Crystal, Symmetry, Theory, Remark, ΔH_mix relative to GaSbSe2Te (P3m1) and GaBiSe2Te (P3m1) [meV per atom]
Ga3BiSb2Se6Te3, P31m, PET-OMAD-S (machine-learned potential), doubtful: it includes the strain energy of another functional's geometry, -0.607